First-principles data

Bi<sub>3</sub>IrO<sub>7</sub> (bismuth iridium oxide) (Cmcm, orthorhombic) by r2SCAN -> density ρ 10.03 g/cm3, signed distance to the hull of all other phases (positive above) 32 meV per atom, cohesive energy (E<sub>coh</sub>) 4.22 eV atom⁻¹, N(E<sub>F</sub>) 0.26 per eV per atom